Density, by material and method

### MnSeO4 (Cmcm)
| source | value | notes |
|---|---|---|
| r2SCAN | 4.169 g/cm³ | calculated |
| HSE06 | 4.07 g/cm³ | calculated |
| PBE | 4.01 g/cm³ | calculated |
| expt. | 4.175 g/cm³ | α, NiSO4 type, X-ray density |

### Yb5Si3 (P63/mcm)
| source | value | notes |
|---|---|---|
| r2SCAN | 7.82 g/cm³ | calculated |
| expt. | 8.682 g/cm³ | X-ray |

### K2SnSe3 (P-1)
| source | value | notes |
|---|---|---|
| PBEsol | 3.654 g/cm³ | calculated |
| HSE06 | 3.44 g/cm³ | calculated |
| r2SCAN+rVV10 | 3.69 g/cm³ | calculated |
| expt. | 3.53 g/cm³ | triclinic, single crystal, calculated from X-ray cell |

### Ba2GeO4 (Pnma)
| source | value | notes |
|---|---|---|
| r2SCAN | 4.95 g/cm³ | calculated |
| HSE06 | 5.724 g/cm³ | calculated |
| r2SCANh | 5.79 g/cm³ | calculated |
| expt. | 5.71 g/cm³ | orthorhombic |